DFT results

MgGaB<sub>6</sub> [Cmce] by r²SCAN+rVV10 => E<sub>f</sub> -0.02 eV atom⁻¹
ScZr<sub>2</sub>N<sub>3</sub> [P-3m1] by DFT (PBEsol) => E<sub>f</sub> -2.01 eV atom⁻¹